First-principles data

Calculations on ordered Mg0.5Zn0.5O (space group P3m1, trigonal) (biaxial ε_∥ = +2%, (0001) plane) with PBE+D3 yield an energy relative to the unstrained cell of 5.119 meV/atom and a mean in-plane stress, positive in tension of 3.513 GPa.